First-principles data

compound; symmetry; system; theory; remark; result
Mg2PtO4; Pbam; -; r2SCAN+rVV10; doubtful: it includes the strain energy of another functional's geometry; formation energy -2.05 eV per atom
Zr6Ge2Al; P-62m; -; r2SCAN-L; -; mean atomic volume 20.6 Å3/atom
La6AsP3Se2; C2; +2.4% biaxial strain in the (100) plane, other dimensions held; PET-OMat-S (machine-learned potential); -; "E_strained − E_unstrained 14.77 meV per atom; average in-plane stress (tensile positive) 3.361 GPa"
Ca4Pd; Pm-3m; -; HSE06 hybrid DFT; -; bulk modulus K 25 GPa